Computed values

r2SCAN+rVV10 predicts that In(101) (I4/mmm) on top of Ir<sub>4</sub>Si<sub>5</sub>(001) (P2<sub>1</sub>/m), lattice match 2 has a separation work of 2.09 J m⁻², a shortest distance across the interface of 2.77 angstrom and a work function of In minus that of Ir<sub>4</sub>Si<sub>5</sub> of -0.783 eV.
r2SCAN+rVV10 predicts that ZnTiO<sub>3</sub>(0001) (R-3) on top of CaGa<sub>4</sub>O<sub>7</sub>(20-1) (C2/c) has a shortest distance across the interface of 1.88 angstrom and a dipole potential step across the interface of 0.0347 eV.